DFT results

Q: What does r2SCAN+rVV10 give for the band of the bend of H bonded to two Si (mixed with the bend of SiH bonded to two Ge; the higher in wavenumber of 2 such; one mode per cell) at the reacting site after the step H* + H* → H2(g) (with both atoms from the first of two neighbouring top atoms that aren't dimerised (SiH-H and SiH-H); each site atom also has an outer H) on H-covered Ge(001)-2×1, with its top layer of Si (simulation cell of 2.6 nm²) (remark: not checked against measurements; this method's intensities are noisy on Si and Ge, and weak ones by twofold or more; the product may have lower forms)?
A: The per-cell infrared absorption intensity for light polarized normal to the surface is 1.6 km/mol.

Task: estimate the r2SCAN-D4//ωB97X-D3(BJ) result for the gas-phase dissociative electron attachment e⁻ + Rh(hfac)(CO)2 → Rh(hfac)(CO)⁻ + CO (hfac: hexafluoroacetylacetonato) (remark: not checked against measurements).
Answer: 0 K thermochemical threshold energy 0.03 eV

Q: What does scalar-relativistic ωB97M-V give for the Be–Lu pair (neutral atoms, isolated) (zero of energy at infinitely separated atoms, lowest electronic state obtained) (remark: not checked against measurements)?
A: The interaction energy at a separation of 0.45 Å is 627.0 eV, the interaction energy at a separation of 0.5 Å is 457.0 eV, the interaction energy at a separation of 0.6 Å is 258.5 eV, the interaction energy at a separation of 0.7 Å is 156.2 eV, the interaction energy at a separation of 0.8 Å is 97.42 eV and the interaction energy at a separation of 0.9 Å is 61.52 eV.

Task: estimate the PBEsol on r2SCAN+rVV10 geometries result for Al in place of Hf paired with a vacancy of O at the 180° domain wall on (010) in polar orthorhombic (Pca21) HfO2 (with the tetragonal pattern reversed and the polar layers in register, which is locally Pbca, charge +1, defect at (0, 0, 0) and (0.25, -0.25, -0.25) of the non-polar parent's cell, 3-fold O site, one defect per 53 Å² of wall, wall moving with oxygen staying in its cation tetrahedron) (remark: not checked against measurements; uncorrected for its images' field, which can attract the wall).
Answer: energy barrier for the domain wall to step through the defect in the easier direction 0.918 eV, ΔE‡ of the domain-wall step through the defect, harder direction 1.080 eV, overall energy barrier for the domain wall to pass the defect, easier direction 1.937 eV and overall activation energy for the domain wall to cross the defect, harder direction 2.208 eV

Task: estimate the GGA-PBEsol result for randomly distributed H interstitials in cubic CoSi in P2_13 (concentration of 3.1 per 100 host sites).
Answer: DOS at EF 0.16 states/(eV atom)

Task: estimate the optB88-vdW//rev-vdW-DF2 result for the reaction BH3* → BH2* + H* on Rh(111) precovered with 1.3 acac per nm² (1.57 nm² cell, acac: acetylacetonate) (remark: the same calculation in rev-vdW-DF2 missed its lab check on clean surfaces' barriers; the clean surface's cell may differ in width).
Answer: coverage-induced shift of the transition-state energy from its clean-surface value, both relative to the gas phase -0.01 eV

Q: What does LAK with a full core hole on r2SCAN geometries give for an O atom (neighbours In at 2.11 Å (which has 5 O), In at 2.25 Å (6 O), In at 2.27 Å (6 O), In at 2.39 Å (6 O)) in non-crystalline InGaZnO4 formed by cooling at 270 kelvin per picosecond (undefected host, quenched structure no. 3, broadening width 1 eV, energies corrected to reproduce the experimental peak in ZnO) (remark: not checked against measurements; a learned potential made the glass)?
A: The O K-edge absorption cross section at the 1st of 3 peaks is 1.14 Mb, the O K-edge XANES peak height (absolute cross section, 2nd of 3 peaks) is 0.87 Mb and the maximum cross-section of the 3rd of 3 peaks in the O K-edge absorption spectrum is 0.37 Mb.

Task: estimate the rev-vdW-DF2 result for HI* + O* → OH* + I* on an Si-terminated tetragonal-phase MoSi2(112) slab (remark: not checked against measurements).
Answer: ΔrE for separately adsorbed species -1.71 eV

Task: estimate the PBE0-D3(BJ) result for the gas-phase reaction Rh(acac)(cod) → Rh(cod) + acac (acac: acetylacetonato, cod: 1,5-cyclooctadiene).
Answer: initial-state Rh-O bond length for the ligand that is lost 2.040 Å, sum of Wiberg-Mayer bond orders to the leaving ligand 0.68, net Bader charge on the leaving group in the reactant -0.64 e and electronic dissociation energy to unrelaxed fragments 493 kJ/mol

Task: estimate the CCSD(T)//ωB97X-D3(BJ) result for the gas-phase dissociative electron attachment e⁻ + AlH3(NHMe2) → AlH2(NHMe2) + H⁻ (remark: not checked against measurements).
Answer: 0 K thermochemical threshold energy 3.02 eV

Task: estimate the transition-state theory on PBEsol result for an isolated Mo adatom on Mo(100) (remark: the same calculation in r2SCAN+rVV10 missed its lab check on barriers; probably depends on the cell's size; the prefactor is assumed, and may be tenfold off).
Answer: site-exchange rate per path with a top-layer atom, 25 °C 3.1e-14 s⁻¹, site-exchange rate per path with a top-layer atom, 100 °C 5.3e-09 s⁻¹, site-exchange rate per path with a top-layer atom, 250 °C 0.0048 s⁻¹ and site-exchange rate per path with a top-layer atom, 400 °C 9.7 s⁻¹

Task: estimate the HSE06 ΔSCF on r2SCAN+rVV10 geometries result for a surface O atom (bonded to H and Al, and to Si of the adsorbate; donating 2 H bonds to O; 0.3 Å above the adsorbate-free surface's top heavy atom) beside intact adsorbed SiH2Cl2 on hydroxylated α-Al2O3(0001) surface with 15.3 bridging OH groups per nm² (surface concentration Γ = 0.73 nm⁻²) (remark: its lab check passed, but had no case like this; a bond of the surface opens).
Answer: O 1s core ionization energy (relative to the vacuum level of the surface with no adsorbate, calibrated using one experimental peak) 536.99 eV and binding energy offset of the oxygen 1s photoemission peak from the substrate's own peak 2.83 eV

Task: estimate the rev-vdW-DF2 on r2SCAN+rVV10 geometries result for one Kr atom in amorphous HfO2 (at one cell's bottleneck, in a ring of 5 Hf and 5 O atoms, centred 0.69 Å from the nearest atom of the undisturbed glass, closest contact Kr to Hf 2.53 Å) (remark: not checked against measurements; a learned potential made the glass; bonds of the glass change; a lower path may be missing).
Answer: energy barrier for permeation from the gas phase to the highest saddle point on the most favourable path through the glass 6.63 eV and Ea for diffusion (highest transition state on the easiest route through the glass vs. the most stable site) 5.22 eV

Q: What does transition-state theory on r2SCAN-D4//PBE0-D3(BJ) give for the gas-phase reaction ZrCp2Me2 + HF → ZrCpMe2F + CpH (remark: not checked against measurements; the barrier from the reactants' complex may be much higher)?
A: The decadic logarithm of the rate per molecule (s⁻¹) at T = 200 °C with 100 Pa of the co-reactant is -1.8, the decadic logarithm of the rate per molecule (s⁻¹) at T = 300 °C with 100 Pa of the co-reactant is -0.9 and the decadic logarithm of the rate per molecule (s⁻¹) at T = 400 °C with 100 Pa of the co-reactant is -0.3.

Q: What does a collision-limit estimate on ωB97M(2)//PBE0-D3(BJ) give for the gas-phase reaction InCl2(StBu) → InCl2 + StBu (remark: not checked against measurements)?
A: The log10 of an upper bound on the high-pressure rate constant in s⁻¹ at 200 °C is -12.2, the log10 of an upper bound on the high-pressure rate constant in s⁻¹ at 300 °C is -6.6 and the log10 of an upper bound on the high-pressure rate constant in s⁻¹ at 400 °C is -2.7.

Task: estimate the HSE06 on r2SCAN geometries result for an O atom (neighbours Ga at 1.92 Å (which has 3 O), Zn at 1.95 Å (4 O), In at 2.06 Å (4 O), In at 2.31 Å (5 O); 2.47 Å from the defect) at an O vacancy (charge +1; the missing O was bonded to 2 In, 1 Ga and 1 Zn; nearest metals Ga at 1.6 Å, In at 2.2 Å, In at 2.3 Å, Zn at 2.6 Å and Ga at 3.2 Å) in amorphous 3:1:1 indium-gallium-zinc oxide (remark: a learned potential made the glass; the structure isn't a minimum in HSE06; it may ionize in a larger cell; this form is never the stable one in HSE06).
Answer: integrated s spin density within the atom's PAW sphere 0.010 electrons and p-orbital spin population in the atom's PAW sphere 0.059 electrons